DFT results

When a Cd_{Li} center (10-fold site) in Li2AuAlAs2 in R3m, #160 (12.5% Cd) is calculated with DFT (PBEsol), the cell length a is 4.320 Å, the average distance from the dopant site to its 10 nearest neighbors is 2.990 Å and the per-atom volume change ΔV/V0 is 3.499 %.
In experiments on W (Im-3m), a = 3.158 Å (bcc, 298 K). We ran DFT (PBE) on W in Im-3m and found that its cell length a is 3.185 Å.
When a Ga_{Pb} center in PbMgSeTe in R3m, #160 (1 in 7) is calculated with r2SCAN meta-GGA, the cell length a is 4.219 Å, the length of lattice vector c is 21.33 Å, the average distance from the dopant site to its 6 nearest neighbors is 3.130 Å and the per-atom volume change ΔV/V0 is -1.231 %.
When CoPtNi in Imm2, #44 is calculated with DFT (PBEsol), the cell length a is 2.621 Å, the unit-cell edge length b is 3.570 Å, the length of lattice vector c is 7.760 Å, the crystal density is 14.30 g/cc, the average nearest-neighbor distance ⟨dNN⟩ is 2.530 Å and the minimum distance between any two atoms is 2.525 Å.
When a Zn_{Al} center in theta-Al2Cu (1 in 16) is calculated with DFT (PBE), the cell length a is 6.074 Å, the length of lattice vector c is 4.870 Å, the average distance from the dopant site to its 15 nearest neighbors is 2.948 Å and the per-atom volume change ΔV/V0 is -0.106 %.
When a Ni_{Al} center (site 1 of 2) in ordered Ga0.5Al0.5P in Cm, #8 (25% Ni) is calculated with DFT (PBEsol), the cell length a is 12.64 Å, the unit-cell edge length b is 3.824 Å, the length of lattice vector c is 6.605 Å, the average distance from the dopant site to its 4 nearest neighbors is 2.191 Å and the per-atom volume change ΔV/V0 is -3.250 %.
When a Nb_{Hf} center (next to 1 S and 5 Se) in a sheet of Hf2ZrS2Se4 (1 in 6) is calculated with DFT (PBE), the cell length a is 3.707 Å, the unit-cell edge length b is 19.28 Å, the z_max − z_min of the atomic positions is 3.275 Å, the average distance from the dopant site to its 6 nearest neighbors is 2.616 Å and the areal strain based on area per atom is -1.662 %.
We ran PBE+D3(BJ) on an I_{S} center (next to 3 Mo) in TiMoS4 in P-6m2, #187 (1 in 16) and found that its cell length a is 3.233 Å, its length of lattice vector c is 11.98 Å, its average distance from the dopant site to its 3 nearest neighbors is 2.738 Å and its per-atom volume change ΔV/V0 is 2.039 %.